Compound & System & Theory & Calculated VBM–CBM gap [eV] \\
\hline
tetragonal perovskite PbTiO3 & P = 4 GPa & HSE06 & 2.94 \\